MoNbN2 (P4/mmm, tetragonal); PET-MAD-S 1.6 (machine-learned potential); formation enthalpy -0.63 eV atom⁻¹
ordered MgSe0.5Te0.5 (R3m, rhombohedral); DFT-LDA; V/N 29.3 Å3/atom
ordered CdS0.5Se0.5, atomically thin sheet; DFT (PBE); nearest-neighbor distance averaged over all atoms 2.705 Å; separation of the outermost nuclei along the surface normal 3.152 Å; cell parameter a 3.860 Å; average nearest-neighbor distance at the 3-coordinate Cd site 2.742 Å
ordered PbSe0.25Te0.75 (R-3m, rhombohedral), +3% [11-20] uniaxial strain; DFT (PBE); unit cell dimension c 44.33 Å; ρ 7.814 g/cm^3; nearest-neighbor distance averaged over all atoms 3.211 Å; smallest first-neighbour distance of lead 3.122 Å; d_max from Pb to its first coordination shell 3.292 Å; ⟨ε⊥⟩ -0.902 %
TaRuCN (P-6); PET-OMat-S (machine-learned potential); V/N 11.3 Å3/atom
ordered Mg0.4Zn0.6O (Imm2, orthorhombic), +1% (001) biaxial strain, out-of-plane dimension fixed; DFT (PBEsol); hole effective mass (harmonic mean over directions) 1.240 m_e; strain energy per atom 1.812 meV per atom; mean in-plane stress σ∥ (positive = tensile) 2.713 GPa
willemite-II silicon nitride, under +1.12% shear between [001] and [110]; DFT-LDA (remark: doubtful); conduction-band effective mass 0.61 m_e [measured: Si3N4 (amorphous): electron mass 0.5 m_e (film, approximate value)]
As4SSe5, sheet; r2SCAN meta-GGA; ionization energy 5.38 eV
CaVAsO6 (Cm), +0.5% biaxial strain in the (001) plane; DFT (PBEsol) (remark: doubtful); hole effective mass (harmonic mean over directions) 6.409 m_e
CaSnZnO3 (P4mm, tetragonal); DFT-LDA; near-Fermi-level density of states (DOS, window half-width ≈ 0.4 eV) 0.050 states/eV per atom
SnGeSi (Pmm2, orthorhombic), uniaxially strained by +1.5% along [001], zero transverse strain; GFN1-xTB (tight binding); strain energy per atom 1.704 meV per atom; σ_uniaxial (tensile > 0) 1.336 GPa
MgHg3Zn4S8 (Pm, monoclinic); DFT (PBEsol); formation enthalpy -0.62 eV atom⁻¹
NiCu (Cmmm, orthorhombic), at p = 6 GPa; WC; V/N 10.6 Å3/atom
CaCuAlSb2 (P3m1, trigonal), -0.75% isotropic strain within the (0001) plane; DFT (PBEsol); lattice strain Δd/d0 of the (0001) planes 0.642 %
Ge4SSe2Te (Pm), -0.5% biaxial strain in the (001) plane; GLLB-SC; calculated smallest valence-to-conduction band gap at the same k-point 1.111 eV
Sr2OCl2 (Cmmm, orthorhombic); SevenNet-0+D3(BJ) (machine-learned potential); lowest optical phonon frequency at Γ (imaginary shown as negative) -40.11 cm^-1